Calculated properties

At the r2SCAN meta-GGA level, monoclinic Na$_5$AgSb$_2$S$_6$ (Pm, no. 6) shows a formation energy per atom of -0.88 eV per atom.

At the r2SCAN meta-GGA level, orthorhombic CaPdAg (Pnma, no. 62) shows a formation energy per atom of -0.48 eV per atom.

At the r²SCAN+D4 level, monoclinic SbNF$_8$ (Cm, no. 8) shows a formation energy per atom of -1.65 eV per atom.

According to r2SCAN meta-GGA, hexagonal HfS (P6$_3$/mmc, no. 194) has a formation energy per atom of -1.39 eV per atom.